Calculated properties

formula  symmetry  system  functional  remark  result
WO$_{2}$Cl$_{2}$* → WO$_{2}$Cl* + Cl* on Si-terminated tetragonal WSi$_{2}$(112) with 8.0 Cl/nm² preadsorbed  -  1.24 nm² of surface per periodic cell  rev-vdW-DF2  this method missed its lab check on clean surfaces' barriers; the layer has a lower arrangement that the search missed; the saddle has no imaginary mode on a rigid slab; the surface itself rearranges; the layer rearranges into a higher form than its reference, and a lower one may exist; may include a further rebuilding of the surface  transition-state energy referenced to the vapor-phase reactant -0.53 eV; ΔE$_{TS}$ relative to the clean surface (gas-phase reference for both) 1.65 eV
added sulfur atom in amorphous Ta$_{36}$Si$_{14}$N$_{50}$  -  in one cell, at the most stable site, with nearby atoms Ta 2.42, Ta 2.44, Ta 2.47, Ta 2.51, N 2.72, N 2.75, Si 2.76 Å away  r2SCAN  a most stable site has a host atom moved to another place, and a lower one may have been missed; a learned potential made the glass  Bader effective charge of S -1.05 e; estimated partial volume per S atom 14.3 Å^3; displacement of the most displaced host atom (N) 2.61 Å
α-cristobalite SiO2(101) with 4.9 single silanols per nm²  -  band of the O-H stretch of weakly hydrogen-bonded OH2 bonded to Y (one mode per cell) at the reacting site after the step Y-O-H* + HfCl4 → Y-O-HfCl3* + HCl (earlier: YCp3 binds at O-H and loses Cp as CpH, then H2O replaces the grafted group's Cp with OH, releasing CpH (twice)), 1.6 nm² cell  r²SCAN+rVV10  such values missed their lab check in r2SCAN+rVV10; one OH had gained or lost an atom beforehand, which the equation doesn't show; the product may have lower forms  ν̃_harm 3636 cm^-1; harmonic frequency with H replaced by D 2629 cm^-1
monoclinic HfO2  P21/c  N on O's site next to Sn on Hf's site, charge +2, spin 1/2, on the O site with 3 Hf at a mean 2.08 Å, about C1 symmetry, nucleus: Hf with 7 O at 2.05 to 2.26 Å, 3.06 Å from the atom with the most spin  r²SCAN on HSE06 geometries  -  spin density integrated over the atom's Voronoi cell 0.006 electrons
β-Si$_{3}$N$_{4}$(0001):F,NH (6.0 and 6.0 nm⁻²)  -  F atom (bonded to Hf; one of 4 alike) of intact adsorbed HfF4, coverage 0.67 × 10¹⁴ cm⁻²  r²SCAN ΔSCF on r²SCAN+rVV10 geometries  not checked against measurements  F 1s core-level shift (CLS) from the line of F bound to Hf in gas-phase HfF$_{4}$ -1.60 eV; F 1s CLS in the initial-state approximation, relative to F bonded to Hf in isolated HfF$_{4}$ molecules -0.58 eV; final-state relaxation contribution to the F 1s chemical shift from fluorine bonded to hafnium in the free HfF$_{4}$ molecule -1.02 eV
anatase TiO$_{2}$(001) hydroxylated to 4.7 terminal OH groups/nm²  -  C atom (in C12H30N3Ti; bonded to 3 H and C; one of 6 alike) of the adsorbed product of the step O-H* + Ti(NEt2)4 → O-Ti(NEt2)3* + HNEt2, coverage 0.78 × 10¹⁴ cm⁻²  PBEsol ΔSCF on r²SCAN+rVV10 geometries  its lab check passed, but had no case like this; the real surface's full reconstruction is left out; the product may have lower forms  C 1s core-level binding energy (CLBE, from the surface's pre-adsorption vacuum level, aligned to one measured peak) 289.76 eV
beta-Ga2O3  C2/m  Fe on Ga's site next to Mg on Ga's site, charge +1, spin 3/2, on the Ga site with 6 O at a mean 2.00 Å and the Ga site with 6 O at a mean 2.00 Å, about C1 symmetry, nucleus: O with 1 Fe at 1.83 Å and 2 Ga at 1.91 to 2.05 Å, 1.83 Å from the atom with the most spin  DD-PBE0 on HSE06 geometries  the ground state is unsure  ¹⁷O isotropic hyperfine coupling constant -7.32 MHz; ¹⁷O anisotropic hfi parameter (A∥ − a)/2 7.07 MHz; ¹⁷O quadrupolar coupling constant C$_{Q}$ -6.67 MHz; spin density integrated over the atom's Voronoi cell 0.032 electrons
the reaction H2* → 2 H* on Al-terminated Al3Ta(110) precovered with 10.0 C per nm²  -  1.4 nm² cell  RPBE//rev-vdW-DF2  the surface itself rearranges; counts from the reactant's rearranged layer; may include a further rebuilding of the surface; a lower path may have been missed  transition-state energy referenced to the vapor-phase reactant 0.48 eV
CH$_{3}$CCHC(CH$_{3}$)O* on Al/Ru-terminated RuAl(110)  -  -  rev-vdW-DF2  this method missed its lab check  formation energy relative to CH$_{4}$(g), H$_{2}$O(g) and H$_{2}$(g) 3.63 eV
HfO$_{2}$:Sc (Pca2₁, 12.5% cation-site substitution, 3.12% of O sites vacant for charge balance)  -  lattice-matched to the polar phase's (111) plane under +2% biaxial strain, own minimum-energy orientation, cation disorder from a single Hf$_{28}$Sc$_{4}$O$_{62}$ SQS  LDA  not checked against measurements  energy relative to the polar o-phase (Pca2_1) film 0.0 meV per formula unit
gas-phase proton-transfer reaction Rh(CH$_{3}$O)$_{2}$Cl + CH$_{3}$OH → Rh(CH$_{3}$O)$_{3}$ + HCl  -  -  transition-state theory with Eckart tunneling on CCSD(T)//ωB97X-D3(BJ)  the same calculation in ωB97M-V missed its lab check on rates; its basis overbinds saddles with such heavy atoms, so the barrier is probably too low  log₁₀ of the second-order rate constant (cm³ molecule⁻¹ s⁻¹) in the infinite-pressure limit at 100 °C -21.8; log₁₀ of the second-order rate constant (cm³ molecule⁻¹ s⁻¹) in the infinite-pressure limit at 200 °C -20.2; log₁₀ of the second-order rate constant (cm³ molecule⁻¹ s⁻¹) in the infinite-pressure limit at 300 °C -19.2; log₁₀ of the second-order rate constant (cm³ molecule⁻¹ s⁻¹) in the infinite-pressure limit at 400 °C -18.4
zinc-blende GaAs  F-43m  Se on As's site next to a vacancy of Ga, in its lowest form at each charge  r2SCAN  -  lowest principal value of the defect elastic dipole, q = -2, Fermi energy at the valence-band maximum (expansion positive) -5.9 eV; intermediate principal value of the force dipole tensor (elastic dipole, positive for dilation of the crystal) in the -2 charge state, E$_{F}$ at the valence band top -5.9 eV; maximum eigenvalue of the elastic dipole tensor P$_{ij}$ for q = -2 and E$_{F}$ = E$_{VBM}$ (positive = expansive) -5.3 eV
SrHfO$_{3}$ in the perovskite structure with 1 Nb and 1 N substituting for Hf and O, respectively, per 8 f.u.  -  stress-free P1 cell, most stable ordering found, pseudocubic frame with a ≤ b ≤ c  LDA  the same calculation in r2SCAN+rVV10 missed its lab check; the cell is polar, so this may be a frozen ferroelectric's response  soft-mode dielectric strength normalised to the sum over all polar phonons (E ∥ a) 0.28; ratio of the soft-mode dielectric strength to the ionic permittivity along b 0.13
amorphous In-Ga-Zn oxide (In:Ga:Zn = 5:1:6)  -  O atom (bonded to 4 In; 2.99 Å from the defect) at an O vacancy (charge +2; the missing O was bonded to 2 In and 2 Zn; nearest metals Zn at 2.1 Å, In at 2.2 Å, In at 2.6 Å, Zn at 2.8 Å and Zn at 3.1 Å)  r2SCAN  such values missed their lab check; a learned potential made the glass  nuclear quadrupole coupling constant C_Q of ¹⁷O -3.22 MHz; asymmetry η$_{Q}$ of the quadrupole coupling tensor 0.88
C-substituted InSb (F-43m, 1.56% C occupancy on the Sb site, 2.3×10²⁰ cm⁻³)  -  ordered doping with neutral centers, lattice parameters constrained to undoped r2SCAN+rVV10 values, excluding spin-orbit coupling  TASK on r²SCAN geometries  the same calculation in HSE06 missed its lab check  increase in the optical gap ΔE$_{g}$,opt 0.120 eV; free-hole optical mass m$_{opt}$ 0.361 m_e; bare free-carrier plasmon energy 0.928 eV
F⁻ attack on a TaO(OH)$_{2}$-OTaO(OH)$_{2}$ cluster representing Ta$_{2}$O$_{5}$ with Ta–O bond rupture in aqueous medium  -  1 further explicit water, 1 mol/L etchant, metal-first pathway (the new group binds the metal first)  ωB97M-V/C-PCM//B3LYP-D4  this method missed its lab check; includes the metal's uptake of water; the metal may hold too few waters; with so few waters the separated reactants lie too high, so the etchant seems too reactive; forms with a further bridge, which can be much lower, were left out  Gibbs energy change ΔG for forming the prereaction complex from the separated reactants at 25 °C -61.9 kJ mol⁻¹; Gibbs free energy of the intermediate (bond intact, new non-water ligand on the metal) relative to the separated reactants at 25 °C -136.6 kJ mol⁻¹; Gibbs free energy of TS2 (Ta–O bond cleavage) relative to the separated reactants at 25 °C -72.1 kJ mol⁻¹; relative free energy of the product complex (PC) at 25 °C, with the sum of the isolated reactants set to zero -78.2 kJ mol⁻¹
hydroxylated α-Al$_{2}$O$_{3}$(0001) (15.3 bridging OH/nm²)  -  band of the bend of OH bonded to two Al (mixed with the wag of CH2 bonded to C and Ru; the 2nd highest in wavenumber of 3 such; one mode per cell) at the reacting site after the step Ru(dmbd)(CO)3 → Ru(dmbd)(CO)2* + CO (dmbd = 2,3-dimethylbutadiene), cell covering 1.4 square nanometres  r²SCAN+rVV10  such values missed their lab check in r2SCAN+rVV10; the product may have lower forms  ν̃_harm 849 cm^-1; harmonic frequency with H replaced by D 661 cm^-1
a-Ga-Zn-O (cation ratio Ga:Zn = 2:1)  -  Ga atom (bonded to 4 O; 3.70 Å from the defect) at an O vacancy holding one H (charge +1; as H on metal; the missing O was bonded to 2 Ga and 1 Zn; nearest metals Ga at 2.1 Å, Zn at 2.4 Å, Ga at 2.5 Å, Ga at 2.6 Å and Zn at 3.2 Å)  HSE06 on r²SCAN geometries  such values missed their lab check; a learned potential made the glass; the sign means little, as η is near 1  ⁷¹Ga quadrupolar coupling constant C_Q 11.8 MHz
perovskite BaZrO3 with 2 Al for Zr and 1 O vacancy in 8 formula units  -  lowest arrangement found, stress-free, space group Amm2, pseudocubic axes a ≤ b ≤ c  LDA  the same calculation in r2SCAN+rVV10 missed its lab check  soft-mode frequency along the a axis 131 cm^-1; polar soft-mode frequency ω$_{SM}$ along b 131 cm^-1; frequency of the soft mode polarized along c 68 cm^-1; soft-mode dielectric strength normalised to the sum over all polar phonons (E ∥ a) 0.11; ratio of the soft-mode dielectric strength to the ionic permittivity along b 0.11; relative weight of the soft mode in the phonon part of the permittivity (E ∥ c) 0.12
2H-MoS2 (P63/mmc) with Zr on 12.5% of the Mo sites (2.3×10²¹ cm⁻³)  -  bulk layered crystal, periodic array of neutral dopants, at the undoped r2SCAN+rVV10 lattice  r²SCAN on r²SCAN+rVV10 geometries  the same calculation in HSE06 missed its lab check  spin-orbit-induced change in the Drude effective mass of the dopant-free host with the same number of holes in rigid bands 3 %
NH$_{2}$/H-terminated AlN(10$\bar{1}$0) (one NH$_{2}$ on each surface Al, one H on each surface N)  -  band of the less bonded N-H stretch of hydrogen-bonded NH2 bonded to Al (one mode per cell) at the reacting site after the step N-H* + HfCl4 → N-HfCl3* + HCl, cell covering 0.9 square nanometres  PBEsol  the product may have lower forms  ν̃_harm 3479 cm^-1
4H-SiC  P6$_{3}$mc, No. 186  C self-interstitial neighboring Sc replacing Si, at a cubic (k) Si lattice site, total spin moment 0 μB in the +3 charge state and 1 μB in the +2 charge state  DD-r²SCAN  the same atoms are lower as another defect; one charge is never the lowest (negative U); an unsure charge correction  transition level ε(3+/2+) measured from the VBM 0.35 eV; transition level ε(3+/2+) measured down from the CBM 3.15 eV
the reaction Ru(C6H6)(tmm)* → Ru(C6H6)* + tmm* on Ru(0001) precovered with 10.1 O per nm²  -  1.59 nm² cell, tmm: trimethylenemethane  r²SCAN+rVV10//rev-vdW-DF2  the same calculation in rev-vdW-DF2 missed its lab check on clean surfaces' barriers; the path may rise further; only an estimate, as no saddle converged  E$_{TS}$ − E$_{IS}$, with the adsorbed reactant as initial state 0.69 eV; transition-state energy referenced to the vapor-phase reactant -0.69 eV
initially unpassivated GaN(10$\bar{1}$0) with hydrogen adsorbed to an areal density of 8.1 atoms/nm²  -  reaction 1/2 H2(g) → H(surface), simulation cell with a 0.99 nm² cross-section parallel to the surface  r²SCAN+rVV10  not checked against measurements  cumulative average reaction energy up to this coverage, starting from zero -0.98 eV; average ΔE of reaction over the coverage range from 6.1 per nm² to the present coverage -1.01 eV